| Compound | Space group | Method | Result |
|---|---|---|---|
| Sc2Ta4In3C3 | #15 | DFT-r2SCAN | EFG tensor eigenvalue Vzz for Sc 1.49 ×10²¹ V/m²; EFG asymmetry parameter η at the Sc site 0.59; Sc quadrupolar coupling magnitude 7.92 MHz; maximum scandium nuclear quadrupole resonance (NQR) frequency 1.64 MHz |
| InZr2(PO4)3 | #167 | DFT-r2SCAN | EFG tensor eigenvalue Vzz for In -4.68 ×10²¹ V/m²; EFG asymmetry parameter η at the In site 0.00; In quadrupolar coupling magnitude 87.3 MHz; maximum indium nuclear quadrupole resonance (NQR) frequency 14.5 MHz; EFG tensor eigenvalue Vzz for Zr -2.28 ×10²¹ V/m²; EFG asymmetry parameter η at the Zr site 0.00 |
| CsAuThTe3 | Cmcm | r²SCAN+rVV10 | EFG tensor eigenvalue Vzz for Cs 3.12 ×10²¹ V/m²; EFG asymmetry parameter η at the Cs site 0.54; Cs quadrupolar coupling magnitude 0.259 MHz; maximum cesium nuclear quadrupole resonance (NQR) frequency 0.054 MHz; EFG tensor eigenvalue Vzz for Th 8.55 ×10²¹ V/m²; EFG asymmetry parameter η at the Th site 0.42 |
| Tl3UGe2Se6 | #12 | r²SCAN+rVV10 | EFG tensor eigenvalue Vzz for Ge -1.12 ×10²¹ V/m²; EFG asymmetry parameter η at the Ge site 0.28; Ge quadrupolar coupling magnitude 5.31 MHz; maximum germanium nuclear quadrupole resonance (NQR) frequency 0.879 MHz |
| Ga4Al2Bi | #12 | DFT-r2SCAN | EFG tensor eigenvalue Vzz for Ga 5.17 ×10²¹ V/m²; EFG asymmetry parameter η at the Ga site 0.56; Ga quadrupolar coupling magnitude 21.4 MHz; maximum gallium nuclear quadrupole resonance (NQR) frequency 11.2 MHz; EFG tensor eigenvalue Vzz for Al -2.02 ×10²¹ V/m²; EFG asymmetry parameter η at the Al site 0.31 |
| Cs2FeTe2 | #72 | r²SCAN+rVV10 | EFG tensor eigenvalue Vzz for Te -9.56 ×10²¹ V/m²; EFG asymmetry parameter η at the Te site 0.39 |
| La2GeWO8 | #82 | DFT-r2SCAN | EFG tensor eigenvalue Vzz for Ge 1.95 ×10²¹ V/m²; EFG asymmetry parameter η at the Ge site 0.00; Ge quadrupolar coupling magnitude 9.26 MHz; maximum germanium nuclear quadrupole resonance (NQR) frequency 1.54 MHz; EFG tensor eigenvalue Vzz for W 25.0 ×10²¹ V/m²; EFG asymmetry parameter η at the W site 0.00 |
| NiCuAl | #194 | DFT-r2SCAN | EFG tensor eigenvalue Vzz for Ni 1.37 ×10²¹ V/m²; EFG asymmetry parameter η at the Ni site 0.00; Ni quadrupolar coupling magnitude 5.35 MHz; maximum nickel nuclear quadrupole resonance (NQR) frequency 2.68 MHz; EFG tensor eigenvalue Vzz for Cu -2.31 ×10²¹ V/m²; EFG asymmetry parameter η at the Cu site 0.00 |
| SrMg2RuGa | #123 | DFT-r2SCAN | EFG tensor eigenvalue Vzz for Sr -0.56 ×10²¹ V/m²; EFG asymmetry parameter η at the Sr site 0.00; Sr quadrupolar coupling magnitude 4.12 MHz; maximum strontium nuclear quadrupole resonance (NQR) frequency 0.686 MHz; EFG tensor eigenvalue Vzz for Mg -3.39 ×10²¹ V/m²; EFG asymmetry parameter η at the Mg site 0.22 |
| Y2MoRu5B2 | P4/mbm | DFT-r2SCAN | EFG tensor eigenvalue Vzz for B -0.08 ×10²¹ V/m²; EFG asymmetry parameter η at the B site 0.90; B quadrupolar coupling magnitude 0.074 MHz; maximum boron nuclear quadrupole resonance (NQR) frequency 0.042 MHz |
| IBr (iodine monobromide) | #63 | r²SCAN+rVV10 | EFG tensor eigenvalue Vzz for I 168 ×10²¹ V/m²; EFG asymmetry parameter η at the I site 0.09; I quadrupolar coupling magnitude 2793 MHz; maximum iodine nuclear quadrupole resonance (NQR) frequency 837 MHz; EFG tensor eigenvalue Vzz for Br -48.2 ×10²¹ V/m²; EFG asymmetry parameter η at the Br site 0.50 |
| Fr2NaLaBr6 | #225 | r²SCAN+rVV10 | EFG tensor eigenvalue Vzz for Fr 0.00 ×10²¹ V/m²; EFG tensor eigenvalue Vzz for Na 0.00 ×10²¹ V/m²; EFG tensor eigenvalue Vzz for La 0.00 ×10²¹ V/m²; EFG tensor eigenvalue Vzz for Br 4.24 ×10²¹ V/m²; EFG asymmetry parameter η at the Br site 0.00; Br quadrupolar coupling magnitude 31.6 MHz |